Calculated properties

compound & case & method & remark & log10(r_net / s⁻¹) per site at 250 °C, competing reactions neglected & log10(r_net / s⁻¹) per site at 400 °C, competing reactions neglected & log10(r_net / s⁻¹) per site at 550 °C, competing reactions neglected \\
\hline
OH-terminated amorphous SiO2 (4.1 OH nm⁻²) & reaction O-H* + WF6 → O-WF5* + HF at a full inhibitor layer of (dimethylamino)trimethylsilane (bound by SiMe3(NMe2) + H* → SiC3H9* + C2H7N; 2.8 per nm²), lateral cell area 1.45 nm², under 10 Pa of gas & transition-state theory on HSE06-D3(BJ)//r2SCAN+rVV10 & not checked against measurements; one patch of a glass that a learned potential made; the slab has a lower form; with estimated vibrations & -17.8 & -14.1 & -11.7 \\